Computed values

According to r2SCAN+D4, triclinic Ca3MgAs2N6 in P1, No. 1 has a me* of 0.35 m₀.
At the r2SCAN level, orthorhombic La2Au2Zn4InGa in C222, No. 21 (remark: doubtful: the cell and its end members may not have kept one structure) shows a mixing enthalpy with respect to I-4m2 LaAuZn2In and I-4m2 LaAuZn2Ga of 0.565 meV per atom.